Calculated properties

r²SCAN+rVV10 predicts that the ligand transfer F* + SiBr4 → Br* + SiFBr3, which hands Br to a top Al atom (originally bonded to 6 F) on α-AlF3(01-12) at its sixfold site (1.92 nm² cell) has a bond distance of the new Br–Al bond in the final state of 2.31 Å.